DFT results

Compound; Space group; Theory; Result
Mg2FeIr5B2; P4/mbm; Meep, on r2SCAN; "contrast of the mask's dense lines 96.0 %; mask's difference in best focus between two pitches 6.9 nm"
Li3Mn2Cl8; C2/m; r2SCAN+U+rVV10; volume 20 Å³/atom
orthorhombic Bi4Ti3Ca; #69; r2SCAN+rVV10; "density 8.81 g/cm³; energy above competing phases -59 meV/atom; cohesive energy 3.87 eV/atom; states at Fermi level 0.33 per eV per atom"
Li3LaSb2; P-3m1; r²SCAN; "lattice thermal conductivity along a at 300 K by the Boltzmann equation in r2SCAN 3.96 W/(m K); lattice thermal conductivity along b at 300 K by the Boltzmann equation in r2SCAN 3.96 W/(m K); lattice thermal conductivity along c at 300 K by the Boltzmann equation in r2SCAN 3.19 W/(m K); free path beyond which half of the heat is carried at 300 K by the Boltzmann equation in r2SCAN 38.9 nm; mean lattice thermal conductivity with one isotope of each element at 300 K by the Boltzmann equation in r2SCAN 3.73 W/(m K); share of the heat-carrying phonons' scattering that is by four-phonon collisions at 300 K by the Boltzmann equation in r2SCAN 19.3 %"